DFT results

Compound & Space group & Case & lab value & Method & Remark & Surface energy per unit area [J m⁻²] \\
\hline
(001) CoNi surface & No. 227 & 3.5 Å film & - & DFT-PBEsol & - & 2.77 \\
(010) SrCaPt2Cd surface & No. 44 & 5.8 Å film & - & SevenNet-0 (machine-learned potential) & - & 0.73 \\
(100) Cd2Zn3Se4Te surface & No. 44 & 6.3 Å film & - & DFT-PBE & - & 0.28 \\
(110) NbO2 surface & No. 88 & 3.4 Å film & - & PW91 & doubtful: it includes the strain energy of another functional's geometry & 1.24 \\
(100) SnPbGe2 surface & No. 31 & 6.6 Å film & - & DFT (LDA) & doubtful: it includes the strain energy of another functional's geometry & 0.81 \\
diaspore (HAlO2) & Pnma & (010) surface, 4.3 Å film & HAlO2 (boehmite, Cmcm): mean surface energy = 0.5 J/m² (surface enthalpy) & DFT-PBEsol & - & 1.82 \\
rutile VO2 & P42/mnm & (100) surface, 4.6 Å film & - & DFT-r2SCAN & doubtful: it includes the strain energy of another functional's geometry & 0.98 \\
(10-10) CsCaBr3 surface & No. 194 & 6.7 Å film & - & DFT-PBEsol & - & 0.07 \\
alpha-As2Te3 & C2/m & (100) surface, 13.9 Å film & - & DFT-PBE & - & 0.04 \\
(010) AgCuS surface & No. 62 & 7.9 Å film & - & DFT-PBE & doubtful: it includes the strain energy of another functional's geometry & 0.22 \\
rock-salt PbTe & Fm-3m & (001) surface, 9.7 Å film & - & DFT-PBEsol & - & 0.27 \\
CuO & P42/mmc & (101) surface, 12.6 Å film & - & MACE-MPA-0 (machine-learned potential) & - & 0.54 \\
(100) rutile CrO2 surface & - & 11.0 Å film & - & DFT-PBEsol & - & 1.14 \\
(10-10) Ti2CN surface & No. 166 & 4.3 Å film & - & PET-MAD-S 1.6 (machine-learned potential) & - & 3.60 \\
(001) CrB-type ZrNi surface & - & 8.1 Å film & - & PW91 & - & 2.09 \\
ThOs2Si2 & I4/mmm & (100) surface, 4.2 Å film & - & DFT-PBEsol & - & 2.51 \\